With r²SCAN on HSE06 geometries, we obtain for an Ir-on-Zr substitution (Ir_Zr) in m-zirconium dioxide (charge -2, spin 1/2, about C1 symmetry, nucleus: Zr with 7 O at 2.03 to 2.29 Å, 3.81 Å from the atom with the most spin) (remark: not checked against measurements; this charge is never the stable one) a quadrupole coupling eQVzz/h of ⁹¹Zr of -25.9 MHz.